- monoclinic S5SeSn2Zr (#8), 2D slab, 1L: HSE06+D3 conduction band minimum below the vacuum level 5.4 eV
- tetragonal AgDyTe2(001) (#113), film thickness 4.7 Å: LDA+U conduction band minimum below the vacuum level 4.4 eV
- Cs2AgNbS4 (Fddd), (010) surface, 10.6 Å film: HSE06 conduction band minimum below the vacuum level 2.8 eV
- trigonal Ge3NiPt2Ti3(11-20) (#156), film thickness 8.2 Å: r²SCAN conduction band minimum below the vacuum level 4.2 eV
- monoclinic Bi2FeHfO6(010) (#14), film thickness 9.0 Å: HSE06 conduction band minimum below the vacuum level 2.7 eV
- Cs3F2Cl (P-3m1), (10-10) surface, 7.6 Å film: PBEsol conduction band minimum below the vacuum level 1.2 eV
- Se2Te, Bi-for-Te substitution in a sheet, 1 in every 12 substituted: r²SCAN (remark: doubtful: the cells may differ in a second way, such as a distortion that only some of them made, so their differences needn't come from the stated change) conduction band minimum below the vacuum level 4.4 eV
- tetragonal ordered Mg0.5Zn0.5Te(110) (#122), film thickness 20.0 Å: HSE06 conduction band minimum below the vacuum level 3.2 eV
- Cl6Cu2Sn, 2D slab: HSE06 conduction band minimum below the vacuum level 4.5 eV
- rhombohedral AgAsO3(10-11) (#148), film thickness 12.4 Å: HSE06 conduction band minimum below the vacuum level 5.0 eV
- MgAg2GeO4 (I-4), (100) surface, 10.0 Å film: HSE06 conduction band minimum below the vacuum level 4.9 eV
- rhombohedral Al3As2InP2(11-20) (#160), film thickness 6.0 Å: HSE12+SOC conduction band minimum below the vacuum level 4.7 eV
- CdGeO3 (C2/c), (001) surface, 7.9 Å film: LDA conduction band minimum below the vacuum level 5.9 eV
- Na5InO4 (Pmmn), (010) surface, 15.2 Å film: PBEsol conduction band minimum below the vacuum level 2.2 eV
- orthorhombic Ag2GeHgSe2Te2(110) (#42), film thickness 12.3 Å: r²SCAN (remark: doubtful: the cells may differ in a second way, such as a distortion that only some of them made, so their differences needn't come from the stated change) conduction band minimum below the vacuum level 4.8 eV
- monoclinic K2W2O7 (dipotassium ditungstate) (#14), (010) surface, film thickness 20.6 Å: BEEF-vdW conduction band minimum below the vacuum level 3.1 eV